When KI (P6$_3$/mmc) (at p = 1 GPa) is calculated with PET-MAD-S 1.6 (machine-learned potential), the bulk modulus is 17 GPa. In experiments on KI (NaCl structure, Fm-3m) at ambient pressure, the bulk modulus is 11.7 GPa (298 K, adiabatic).

When GeO$_2$ (C2/m) (at the lattice parameters of TiO$_2$) is calculated with PBE, the bulk modulus is 57 GPa. In the lab, unstrained GeO2 (amorphous) shows a bulk modulus of 23 GPa.

When MgAl3B8 (Pmmm) is calculated with r2SCAN, the bulk modulus is 190 GPa.

When K$_2$TaNbO$_6$ (P4/mmm) is calculated with MACE-MPA-0 (machine-learned potential), the bulk modulus is 167 GPa.

When cubic ReO$_3$ is calculated with PET-OMAD-S (machine-learned potential), the bulk modulus is 247 GPa. Measurements on it find a bulk modulus of 200 GPa (isothermal, linear PV fit).

We ran PET-OMAD-S (machine-learned potential) on YScInN$_3$ (P$\bar{3}$m1) (ordering with P$\bar{3}$m1 symmetry, 33% of pairs unlike) and found that its bulk modulus is 175 GPa.

We ran PBE on Mg2ZrSnO6 (P4/mmm) and found that its bulk modulus is 156 GPa.

We ran PBE on ZnSe (P6$_3$mc) (at the lattice parameters of ZnS) and found that its bulk modulus is 108 GPa. As measured, unstrained ZnSe (F-43m) has a bulk modulus of 64.57 GPa.

When Nb$_4$C$_3$N (Pm$\bar{3}$m) is calculated with LDA, the bulk modulus is 334 GPa.

We ran SevenNet-0 (machine-learned potential) on NbTaCo$_2$ (P4/mmm) and found that its bulk modulus is 173 GPa.

We ran MEAM (force field) on Fe$_4$CoNi$_3$ (P4mm) and found that its bulk modulus is 181 GPa.

When Sr$_2$ScNbO$_6$ (P4/mmm) is calculated with MACE-MPA-0 (machine-learned potential), the bulk modulus is 147 GPa.

We ran MACE-MPA-0 (machine-learned potential) on Ti$_3$V$_2$Ge$_3$ (P6$_3$/mcm) and found that its bulk modulus is 160 GPa.

We ran Stillinger-Weber (force field) on Zn$_2$SeTe (Pmn2$_1$) and found that its bulk modulus is 76 GPa.

We ran rigid-ion Morse (force field) on Sr$_2$CaTi$_2$O$_7$ (I4mm) and found that its bulk modulus is 142 GPa.

When CdZn$_2$Se$_3$ (P3m1) is calculated with r²SCAN+D3(BJ), the bulk modulus is 62 GPa.